Relaxed structures from a DFT study of Na on Mg's site in MgO (Fm-3m)

They can include metastable forms and reference structures, such as a clean host or a free molecule. Learned potentials proposed many of the starting structures, and made any amorphous part.

A periodic cell (Mg79NaO80, net moment 1 μB), relaxed in HSE06:
160
Lattice="4.2038 8.4076 -8.4076 8.4076 8.4076 4.2038 8.4076 -8.4076 4.2038" pbc="T T T"
Mg 4.214 6.305 -6.302
O 6.312 6.306 -6.306
Mg 8.409 6.306 -6.304
Mg 6.305 8.406 -6.307
O 8.407 12.508 -6.287
O 8.407 2.123 -4.191
Mg 10.514 2.11 -4.207
O 12.612 2.101 -4.202
Mg 4.204 4.2 -4.206
O 6.305 4.207 -4.208
Mg 8.407 4.21 -4.201
O 10.509 4.206 -4.203
Mg 12.614 4.206 -4.199
O 4.202 6.306 -4.212
Mg 6.311 6.306 -4.204
O 8.411 6.306 -4.206
Mg 10.508 6.306 -4.205
O 6.305 8.405 -4.208
Mg 8.407 8.401 -4.2
O 10.509 8.405 -4.203
Mg 12.614 8.405 -4.199
O 8.407 10.488 -4.19
Mg 10.514 10.501 -4.206
O 12.611 10.511 -4.203
O 10.501 12.619 -4.2
O 12.632 14.713 -4.188
O 8.408 -0.023 -2.116
Mg 10.513 0.003 -2.106
O 12.607 -0.004 -2.104
O 2.103 2.103 -2.103
Mg 4.205 2.105 -2.103
O 6.311 2.098 -2.104
Mg 8.406 2.115 -2.1
O 10.504 2.096 -2.103
Mg 12.612 2.103 -2.104
O 14.704 2.089 -2.102
O 4.205 4.19 -2.118
Mg 6.302 4.209 -2.102
O 8.406 4.206 -2.098
Mg 10.506 4.202 -2.102
O 12.598 4.192 -2.101
Mg 14.723 4.214 -2.105
O 6.318 6.306 -2.117
Mg 8.405 6.306 -2.099
O 10.504 6.306 -2.102
Mg 12.588 6.306 -2.111
O 14.603 6.306 -2.092
Mg 6.302 8.403 -2.102
O 8.407 8.406 -2.098
Mg 10.506 8.409 -2.101
O 12.598 8.419 -2.101
Mg 14.723 8.398 -2.106
O 16.815 8.515 -2.088
Mg 8.406 10.496 -2.098
O 10.504 10.514 -2.103
Mg 12.612 10.508 -2.104
O 14.703 10.523 -2.102
Mg 10.512 12.607 -2.104
O 12.607 12.615 -2.104
Mg 14.713 12.613 -2.104
Mg 6.301 -2.102 0.018
O 8.406 -2.102 0.021
Mg 10.52 -2.102 0.016
Mg 0.008 0.006 -0.003
O 2.107 -0.002 -0.001
Mg 4.206 0 -0.006
O 6.312 -0.008 -0.007
Mg 8.409 0.01 0.019
O 10.504 -0.003 -0.006
Mg 12.612 0.004 -0.002
Mg 2.107 2.104 0.003
O 4.207 2.092 -0.01
Mg 6.302 2.104 0.002
O 8.406 2.096 -0.006
Mg 10.509 2.101 0
O 12.61 2.103 -0.003
Mg 14.708 2.093 -0.005
Mg 16.812 4.14 -0.017
Mg 4.204 4.22 0.006
O 6.305 4.204 0.003
Mg 8.403 4.208 0.005
O 10.506 4.201 0.001
Mg 12.604 4.198 -0.007
O 14.718 4.207 0
Mg 6.287 6.306 0.006
O 8.412 6.306 -0.003
Mg 10.504 6.306 -0.001
O 12.59 6.306 0.011
Mg 14.65 6.306 -0.035
Mg 18.981 6.307 -0.009
Mg 8.404 8.404 0.005
O 10.506 8.41 0.001
Mg 12.604 8.413 -0.007
O 14.717 8.404 -0.001
O 18.91 8.401 0.003
Mg 16.813 8.471 -0.025
Mg 10.509 10.509 0
O 12.61 10.508 -0.002
Mg 14.709 10.518 -0.006
O 16.802 6.309 0.069
O 4.207 -4.197 2.098
Mg 6.31 -4.203 2.106
O 8.41 -4.205 2.105
Mg 10.516 -4.202 2.106
O 6.305 -2.102 2.101
Mg 8.412 -2.102 2.114
O 10.5 -2.102 2.09
Mg 12.614 -2.102 2.084
O 4.207 -0.007 2.098
Mg 6.309 -0.001 2.106
O 8.41 0.001 2.104
Mg 10.515 -0.002 2.106
O 12.612 0.013 2.085
Mg 4.204 2.079 2.097
O 6.316 2.089 2.103
Mg 8.408 2.103 2.105
O 10.51 2.101 2.1
Mg 12.612 2.099 2.101
O 14.717 2.105 2.099
Mg 6.292 4.214 2.103
O 8.416 4.194 2.105
Mg 10.51 4.199 2.101
O 12.616 4.209 2.096
Mg 14.713 4.199 2.095
O 16.816 4.221 2.093
O 6.403 6.306 2.127
Mg 8.428 6.306 2.1
O 10.511 6.306 2.104
Mg 12.599 6.305 2.097
O 14.743 6.305 2.079
O 18.903 6.305 2.097
O 8.417 8.417 2.105
Mg 10.51 8.412 2.101
O 12.617 8.402 2.097
Mg 14.713 8.411 2.093
Mg 16.827 6.301 2.22
O 12.613 -2.102 4.081
O 10.511 -4.205 4.205
O 8.398 -2.102 4.195
Mg 10.526 -2.102 4.213
O 10.51 0.001 4.205
Mg 12.612 -0.015 4.21
O 14.713 0 4.206
Mg 10.514 2.1 4.206
O 12.614 2.113 4.192
Mg 14.71 2.099 4.206
O 16.814 2.106 4.2
Mg 8.415 4.199 4.201
O 10.514 4.206 4.202
Mg 12.613 4.204 4.198
O 14.719 4.211 4.198
Mg 16.816 4.192 4.223
O 18.912 4.206 4.199
Mg 10.514 6.306 4.205
O 12.621 6.306 4.194
Na 12.603 -2.099 6.249
Mg 14.7 -0.009 6.306
Mg 12.611 2.125 6.298
O 14.724 2.115 6.306
Mg 16.816 2.101 6.309

A periodic cell (Mg79NaO80, charge -1), relaxed in HSE06:
160
Lattice="4.2038 8.4076 -8.4076 8.4076 8.4076 4.2038 8.4076 -8.4076 4.2038" pbc="T T T"
Mg 4.2 6.306 -6.307
O 6.308 6.306 -6.303
Mg 6.302 8.408 -6.306
O 8.407 2.116 -4.192
Mg 10.506 2.099 -4.208
Mg 4.204 4.2 -4.205
O 6.306 4.205 -4.206
Mg 8.407 4.204 -4.2
O 10.508 4.205 -4.205
Mg 12.614 4.207 -4.201
O 4.207 6.306 -4.206
Mg 6.308 6.306 -4.204
O 8.411 6.306 -4.206
Mg 10.51 6.306 -4.207
O 6.306 8.406 -4.206
Mg 8.407 8.407 -4.2
O 10.508 8.406 -4.205
Mg 12.614 8.405 -4.201
O 8.407 10.495 -4.192
Mg 10.506 10.512 -4.208
O 10.512 12.609 -4.202
O 12.625 14.713 -4.19
O 8.406 0.012 -2.089
Mg 10.504 -0.004 -2.105
O 12.609 0 -2.101
O 2.103 2.104 -2.103
Mg 4.205 2.103 -2.102
O 6.306 2.102 -2.102
Mg 8.406 2.1 -2.103
O 10.509 2.1 -2.102
Mg 12.612 2.103 -2.104
O 14.701 2.088 -2.102
O 4.205 4.192 -2.116
Mg 6.302 4.207 -2.1
O 8.409 4.204 -2.1
Mg 10.508 4.2 -2.102
O 12.598 4.192 -2.104
Mg 14.731 4.221 -2.103
O 6.32 6.306 -2.115
Mg 8.406 6.306 -2.098
O 10.507 6.306 -2.105
Mg 12.598 6.306 -2.104
O 14.598 6.306 -2.103
O 8.409 8.407 -2.1
Mg 10.508 8.411 -2.102
O 12.598 8.42 -2.104
Mg 14.731 8.39 -2.103
Mg 8.406 10.511 -2.103
O 10.509 10.511 -2.102
Mg 12.612 10.508 -2.104
O 14.701 10.523 -2.102
Mg 10.504 12.615 -2.105
O 12.609 12.612 -2.101
Mg 14.709 12.611 -2.103
Mg 6.303 -2.102 -0.001
O 8.405 -2.102 0.002
Mg 10.509 -2.102 0
O 2.103 -0.002 0
Mg 4.204 0 -0.004
O 6.305 -0.002 0.001
Mg 8.408 0.004 0.001
O 10.509 0.002 0
Mg 12.611 0.004 -0.002
Mg 2.105 2.104 0.003
O 4.204 2.088 -0.013
Mg 6.302 2.104 0.003
O 8.408 2.104 0
Mg 10.509 2.102 0
O 12.611 2.104 -0.001
Mg 14.717 2.104 -0.004
Mg 4.204 4.221 0.017
O 6.308 4.201 -0.002
Mg 8.405 4.207 0.005
O 10.509 4.202 0
Mg 12.614 4.207 -0.006
O 14.711 4.201 0.001
Mg 16.815 4.221 -0.018
Mg 6.288 6.306 0.018
O 8.422 6.306 -0.011
Mg 10.509 6.306 0
O 12.597 6.306 0.01
Mg 14.731 6.306 -0.019
Mg 18.899 6.306 -0.018
Mg 8.405 8.404 0.005
O 10.509 8.409 0
Mg 12.614 8.404 -0.005
O 14.711 8.41 0.001
Mg 16.815 8.39 -0.018
O 18.919 8.41 0.002
Mg 10.509 10.509 0
O 12.611 10.508 -0.001
Mg 14.717 10.507 -0.004
O 10.509 12.609 0
O 16.815 6.306 0.114
O 4.204 -4.198 2.101
Mg 6.309 -4.204 2.102
O 8.41 -4.204 2.1
Mg 10.515 -4.201 2.104
Mg 4.204 -2.102 2.101
O 6.304 -2.102 2.098
Mg 8.412 -2.102 2.103
O 10.499 -2.102 2.087
Mg 12.613 -2.102 2.088
O 4.204 -0.006 2.101
Mg 6.309 0 2.102
O 8.41 0 2.1
Mg 10.515 -0.004 2.104
O 12.613 0.012 2.088
Mg 14.71 -0.003 2.104
Mg 4.204 2.088 2.101
O 6.318 2.088 2.102
Mg 8.407 2.103 2.103
O 10.51 2.1 2.101
Mg 12.613 2.1 2.102
O 14.713 2.102 2.101
O 4.204 4.088 2.101
Mg 6.288 4.221 2.102
O 8.421 4.192 2.103
Mg 10.511 4.2 2.101
O 12.61 4.204 2.099
Mg 14.717 4.207 2.099
O 16.814 4.192 2.115
O 6.421 6.306 2.102
Mg 8.421 6.306 2.103
O 10.512 6.306 2.105
Mg 12.613 6.306 2.097
O 14.699 6.306 2.115
Mg 16.814 6.306 2.115
O 18.928 6.306 2.115
O 8.421 8.42 2.103
Mg 10.511 8.411 2.101
O 12.61 8.407 2.099
Mg 14.717 8.405 2.099
O 12.612 -2.102 4.088
O 8.408 -6.306 4.203
O 10.507 -4.206 4.201
O 8.394 -2.102 4.189
Mg 10.528 -2.102 4.221
O 10.507 0.002 4.201
Mg 12.612 -0.018 4.221
O 14.716 0.002 4.201
O 8.408 2.102 4.203
Mg 10.513 2.099 4.207
O 12.611 2.116 4.191
Mg 14.71 2.099 4.207
O 16.816 2.1 4.204
Mg 8.405 4.207 4.2
O 10.511 4.205 4.204
Mg 12.612 4.204 4.2
O 14.713 4.205 4.205
Mg 16.815 4.2 4.205
Mg 10.509 6.306 4.206
O 12.608 6.306 4.205
Mg 8.405 8.405 4.2
Na 12.611 -2.102 6.305
Mg 14.696 -0.018 6.306
O 12.611 0.115 6.305
Mg 12.611 2.115 6.305
O 14.726 2.116 6.305
Mg 16.815 2.1 6.307
